First-principles data

- YZr₄Rh₅ [P4/mmm, no. 123]: r²SCAN (remark: metallic, and in good metals electrons carry most of the heat) bulk-to-shear modulus ratio 4.14, P-wave velocity V_P 4.72 km s⁻¹, sound velocity v_T (shear mode) 2.02 km s⁻¹, Debye sound velocity v_D 2.28 km s⁻¹, Debye temperature 258 K, minimum lattice thermal conductivity 0.70 W/(m·K)
- C₁₀H₆BrNO₂ [P1̄, no. 2]: r2SCAN+rVV10 bulk-to-shear modulus ratio 2.41, P-wave velocity V_P 3.31 km s⁻¹, sound velocity v_T (shear mode) 1.71 km s⁻¹, Debye sound velocity v_D 1.91 km s⁻¹, Debye temperature 253 K, minimum lattice thermal conductivity 0.74 W/(m·K)
- Ni₈PdS₈ [Fm3̄m, no. 225]: r²SCAN (remark: metallic, and in good metals electrons carry most of the heat) bulk-to-shear modulus ratio 3.75, P-wave velocity V_P 5.13 km s⁻¹, sound velocity v_T (shear mode) 2.27 km s⁻¹, Debye sound velocity v_D 2.57 km s⁻¹, Debye temperature 308 K, minimum lattice thermal conductivity 0.88 W/(m·K)
- Gd₂Si₂O₇ [P2₁/c, no. 14]: r²SCAN bulk-to-shear modulus ratio 2.30, P-wave velocity V_P 6.30 km s⁻¹, sound velocity v_T (shear mode) 3.30 km s⁻¹, Debye sound velocity v_D 3.69 km s⁻¹, Debye temperature 464 K, minimum lattice thermal conductivity 1.3 W/(m·K)
- CuMg14NiO16 [P4/mmm]: r2SCAN+U bulk-to-shear modulus ratio 1.37, P-wave velocity V_P 9.16 km s⁻¹, sound velocity v_T (shear mode) 5.57 km s⁻¹, Debye sound velocity v_D 6.16 km s⁻¹, Debye temperature 872 K, minimum lattice thermal conductivity 2.6 W/(m·K)
- Ti₆RhGa₅ [Immm, no. 71]: r²SCAN (remark: metallic, and in good metals electrons carry most of the heat) bulk-to-shear modulus ratio 2.02, P-wave velocity V_P 5.73 km s⁻¹, sound velocity v_T (shear mode) 3.13 km s⁻¹, Debye sound velocity v_D 3.49 km s⁻¹, Debye temperature 418 K, minimum lattice thermal conductivity 1.1 W/(m·K)
- Ca₂GeSi₂ [C2/m, no. 12]: r²SCAN (remark: metallic, and in good metals electrons carry most of the heat) bulk-to-shear modulus ratio 1.78, P-wave velocity V_P 5.43 km s⁻¹, sound velocity v_T (shear mode) 3.08 km s⁻¹, Debye sound velocity v_D 3.42 km s⁻¹, Debye temperature 360 K, minimum lattice thermal conductivity 0.81 W/(m·K)
- Y₂PtSi₃ [P6/mmm, no. 191]: r²SCAN (remark: metallic, and in good metals electrons carry most of the heat) bulk-to-shear modulus ratio 1.58, P-wave velocity V_P 5.77 km s⁻¹, sound velocity v_T (shear mode) 3.38 km s⁻¹, Debye sound velocity v_D 3.75 km s⁻¹, Debye temperature 414 K, minimum lattice thermal conductivity 0.96 W/(m·K)
- cubic Rb₂KFeF₆: r2SCAN+U bulk-to-shear modulus ratio 2.36, P-wave velocity V_P 4.26 km s⁻¹, sound velocity v_T (shear mode) 2.22 km s⁻¹, Debye sound velocity v_D 2.48 km s⁻¹, Debye temperature 284 K, minimum lattice thermal conductivity 0.72 W/(m·K)
- WNi₃Rh [P2₁/m, no. 11]: r²SCAN (remark: metallic, and in good metals electrons carry most of the heat) bulk-to-shear modulus ratio 3.03, P-wave velocity V_P 5.51 km s⁻¹, sound velocity v_T (shear mode) 2.64 km s⁻¹, Debye sound velocity v_D 2.96 km s⁻¹, Debye temperature 385 K, minimum lattice thermal conductivity 1.1 W/(m·K)
- Ba₂ZrF₈ [Pnma, no. 62]: r²SCAN bulk-to-shear modulus ratio 2.03, P-wave velocity V_P 4.18 km s⁻¹, sound velocity v_T (shear mode) 2.28 km s⁻¹, Debye sound velocity v_D 2.54 km s⁻¹, Debye temperature 308 K, minimum lattice thermal conductivity 0.81 W/(m·K)
- Y₄O₄S₃ [Amm2, no. 38]: r²SCAN bulk-to-shear modulus ratio 2.06, P-wave velocity V_P 6.04 km s⁻¹, sound velocity v_T (shear mode) 3.28 km s⁻¹, Debye sound velocity v_D 3.66 km s⁻¹, Debye temperature 424 K, minimum lattice thermal conductivity 1.1 W/(m·K)